Simulation summary

Within PET-MAD-S 1.6 (machine-learned potential), C₁₄H₁₈Br₂I₂N₂ (No. 2) is found to have an E_f of -0.14 eV/atom. Within MACE-MPA-0 (machine-learned potential), Li₄P₂Zn (No. 166) is found to have an E_f of -0.56 eV/atom.